PBEsol+SOC gives GdLiO2 in R-3m, No. 166 a magnetic moment of 1.74 μB/atom.